Simulation summary

According to TM, a neutral vacant Mo site in SrMoF6 (Fm-3m) (32-atom host supercell) (remark: doubtful: the run may have ended in a false, metastable or unconverged electronic or spin state) has a spin polarisation of the electronic states near the Fermi level of 39.05 %, a cell spin magnetic moment of 3.791 μ_B and a maximum site-projected spin moment of 1.069 μ_B. At the DFT (PBEsol) level, KLiZnTe2 (C2/m) shows a computed E_g^dir of 1.431 eV. At the r²SCAN+rVV10 level, a nanosheet of TaMo2Se6 (Cm) (thickness of 2 layers) shows an electronic density of states near the Fermi level (within about 0.2 eV) of 0.403 states/eV per atom. According to r2SCAN meta-GGA, the Au8Ag3Ga2 (110) surface (Cmmm) (20.9 Å thick film) has an E_surf of 0.8 J m⁻².